Simulation summary

## SnGe9Si2 (Cm), substitutional Bi on the Ge site (Bi_Ge) (site 4 of 9), site fraction 1/27
DFT (LDA) results
computed HOMO-LUMO gap: 0.000 eV

## AgBC4N4 (P-43m), substitutional Ti on the Ag site (Ti_Ag), site fraction 1/4
DFT-HSE06 results
remark: doubtful: the run may have ended in a false, metastable or unconverged electronic or spin state
computed HOMO-LUMO gap: 0.353 eV

## HfMoSb4 (Cm), neutral Mo antisite on the Hf site (Mo_Hf), 48-atom supercell
DFT-HSE06 results
computed HOMO-LUMO gap: 0.000 eV

## W2MoVTe8 (P3m1)
DFT-HSE06 results
remark: doubtful: the moment doesn't fit the electron count, so bands are partly filled on this k-mesh
computed HOMO-LUMO gap: 0.000 eV
largest local magnetic moment (spin contribution): 1.828 μB